Task: estimate the ωB97X-D3(BJ) result for gaseous SnBr4 (name: tin tetrabromide).
Answer: Sn(center)–Br(ligand) distance 2.422 Å, smallest bromine–tin–bromine angle 109 ° and θ_max(Br–Sn–Br) 110 °